DFT results

α-Al2O3 (space group R-3c), C on O's site next to interstitial Cu, in its lowest form at each charge by hybrid DFT (HSE06) (remark: the spin is unsure; not checked against measurements) → ΔV_rel (q = +1, E_F = E_V) 15.0 Å^3, ΔV_rel (q = +1, E_F = E_C) 23.2 Å^3
cubic TaC, Fe incorporated on the Ta sublattice by DFT-PBEsol (remark: not checked against measurements) → Ω_rel -2.5 Å^3, solute local moment 2.6 μ_B, defect-induced change in total magnetic moment 2.9 μ_B, biaxial strain coefficient of the formation energy, (001) plane, tensile strain positive 91 meV/%, formation energy change per unit tensile strain under [100] uniaxial stress 39 meV/%
cubic Y2O3, Ge-Ge pair (Ge_Y–Ge_Y), ground-state structure at each charge state q by DFT (r2SCAN) (remark: not checked against measurements) → defect relaxation volume for q = 0 -5.9 Å^3, minimum dE_f/dε over defect orientations for biaxial tensile strain in the (001) plane, charge state 0 26 meV/%, biaxial strain coefficient of the defect formation energy ((001) plane, tensile positive), highest value over all orientations, charge state 0 75 meV/%, strain derivative of the defect formation energy for uniaxial stress along [110] (tensile strain positive), charge state 0, minimum over defect orientations -5 meV/%, maximum ∂E_form/∂ε over orientations, uniaxial tension along [110] with lateral relaxation, charge state 0 55 meV/%
rhombohedral LaAlO3, N-H pair (N_O–H_i), ground-state structure at each charge state q by DD-r2SCAN (remark: rough, as the host's stress is far from linear; not checked against measurements) → defect relaxation volume for q = 0 5.2 Å^3, biaxial strain coefficient of the formation energy, (001) plane, tensile strain positive, charge state q = 0 -102 meV/%, strain derivative of the defect formation energy for uniaxial stress along [100] (tensile strain positive), charge state 0, minimum over defect orientations -71 meV/%, maximum ∂E_form/∂ε over orientations, uniaxial tension along [100] with lateral relaxation, charge state 0 40 meV/%
tetragonal GeO2, Sb-vacancy pair (Sb_Ge–Va_O), ground-state structure at each charge state q by DFT (r2SCAN) (remark: the pair may not be bound; not checked against measurements) → ΔV_rel (q = +3, E_F = E_V) 10.9 Å^3, ΔV_rel (q = +3, E_F = E_C) 35.6 Å^3, linear strain dependence of the formation energy under in-plane biaxial tension on (001), defect charge +3, Fermi level pinned at the valence band edge -159 meV/%, rate of change of formation energy with axial tensile strain, stress applied along [100] only, charge +3, electron chemical potential at the valence band maximum -42 meV/%
monoclinic HfO2 (space group P21/c, monoclinic), Ba-Ti pair (Ba_Hf–Ti_Hf), ground-state structure at each charge state q by DFT (r2SCAN) (remark: not checked against measurements) → ΔV_rel (q = -3, E_F = E_V) 22.5 Å^3, ΔV_rel (q = -3, E_F = E_C) 19.9 Å^3